formula & symmetry & system & theory & remark & result & experiment \\
\hline
Y$_2$Cu$_2$Te & No. 187 & Co$_{Cu}$ defect (site 2 of 2), 1-in-12 replacement & PET-OMat-S (machine-learned potential) & - & substitutional energy 0.07 eV & - \\
KHBr$_2$ & No. 140 & - & HSE06 & - & calculated widest band gap in the vicinity of the Fermi level 5.534 eV; calculated HOMO-LUMO energy gap ΔE$_{HL}$ 5.534 eV & - \\
Nb$_8$CN$_3$ & No. 164 & C$_{N}^{0}$ defect (site 2 of 2), cell size N$_{atoms}$ = 48 & r2SCAN & - & mean radial displacement of the defect's first coordination shell (positive outward) 0.005 Å; maximum atomic displacement in the host lattice 0.011 Å & - \\
NaBaTa$_2$O$_6$ & No. 65 & Na$_{Ta}^{0}$ defect, cell size N$_{atoms}$ = 30 & r2SCAN & - & mean radial displacement of the defect's first coordination shell (positive outward) 0.152 Å; maximum atomic displacement in the host lattice 0.403 Å & - \\
Ti$_4$Ni$_2$P$_3$ & No. 38 & - & r2SCAN & - & electronic DOS in a window of about ±0.4 eV centered on the Fermi energy 0.538 states/eV per atom & - \\
Mn$_6$Al$_2$GaB$_6$ & No. 12 & - & optPBE-vdW & - & electronic DOS in a window of about ±0.4 eV centered on the Fermi energy 0.599 states/eV per atom; spin polarization near E$_F$ 13.37 %; largest single-site spin moment (m$_{max}$) 0.357 μ_B & - \\
Pt2Pd4In & C2/m & (110) surface, 10.7 Å film & PBEsol & - & electronic DOS in a window of about ±0.2 eV centered on the Fermi energy 1.225 states/eV per atom & - \\
HfZr$_3$SeTe$_7$ & No. 6 & V$_{Te}^{0}$ defect (site 4 of 7), cell size N$_{atoms}$ = 24 & r²SCAN+D3(BJ) & - & electronic DOS in a window of about ±0.4 eV centered on the Fermi energy 0.392 states/eV per atom & - \\
Sr$_2$PdPt$_3$Sb$_4$ & No. 115 & Sb$_{Sr}^{0}$ defect, cell size N$_{atoms}$ = 30 & r2SCAN & - & mean radial displacement of the defect's first coordination shell (positive outward) -0.028 Å; maximum atomic displacement in the host lattice 0.227 Å & - \\
Mn$_2$Ga$_2$Si & No. 164 & (0001) surface, 10.0 Å thick film & r2SCAN & - & electronic DOS in a window of about ±0.2 eV centered on the Fermi energy 0.527 states/eV per atom; spin polarization near E$_F$ -52.66 %; largest single-site spin moment (m$_{max}$) 3.448 μ_B & - \\
HoMn$_2$Si$_2$ & No. 139 & - & PBEsol+SOC & - & electronic DOS in a window of about ±0.2 eV centered on the Fermi energy 1.074 states/eV per atom; largest single-site spin moment (m$_{max}$) 3.492 μ_B; largest single-atom μ$_{orb}$ (magnitude) 3.512 μ_B & - \\
Ti4Cu3O12 & Im-3 & Hf substituting for Ti, 1 in 8 & PBEsol & - & electronic DOS in a window of about ±0.4 eV centered on the Fermi energy 0.298 states/eV per atom & - \\
Li$_4$Si$_2$Se$_5$S & No. 8 & - & PET-OMAD-S (machine-learned potential) & - & shear sound speed (polycrystalline) 1.962 km/s; θ$_D$^el 233.8 K & - \\
Mn3Co7 & P4/mmm & (101) surface, 9.6 Å film & HSE06 & not the ground state; doubtful & work function Φ 4.14 eV & - \\
rutile SnO$_2$ & No. 136 & (101) surface, 5.3 Å thick film & SCAN & - & electron affinity 6.29 eV & SnO2 (P42/mnm): electron affinity 4.8 eV \\
Sc$_4$Zn$_3$Si & No. 166 & (10$\bar{1}$0) surface, 4.0 Å thick film & HSE06 & doubtful: it includes the strain energy of another functional's geometry & surface energy per unit area 1.42 J m-2 & - \\
Y$_2$MnGa$_3$ & No. 194 & - & r2SCAN & - & net magnetic moment μ 0.57 μB/atom & - \\
Zr$_4$PdAg & No. 123 & Pd$_{Ag}^{0}$ defect, cell size N$_{atoms}$ = 24 & PBEsol & - & electronic DOS in a window of about ±0.4 eV centered on the Fermi energy 0.672 states/eV per atom & - \\
Ca$_6$PdAu$_5$ & No. 65 & - & r²SCAN+SOC & - & calculated band gap E$_g$ 0.00 eV & - \\
Mg$_4$Pd$_5$Au & No. 123 & - & HSE03 & - & calculated band gap E$_g$ 0.00 eV & - \\
Na3LiMn2Br4Cl4 & Pm & - & r²SCANh & - & calculated band gap E$_g$ 4.46 eV & - \\
stannite Cu$_2$CdGeTe$_4$ & - & Ag$_{Cu}$ defect, 1-in-8 replacement & HSE06 & - & calculated HOMO-LUMO energy gap ΔE$_{HL}$ 0.664 eV & - \\
Ba$_2$SrWO$_6$ & No. 12 & (010) surface, 9.0 Å thick film & HSE06 & - & calculated direct band gap 3.639 eV & - \\
YbTl3 & Pm-3m & (111) surface, 5.4 Å film & PBEsol & doubtful: two programs disagree under PBEsol & electronic DOS in a window of about ±0.2 eV centered on the Fermi energy 0.498 states/eV per atom & - \\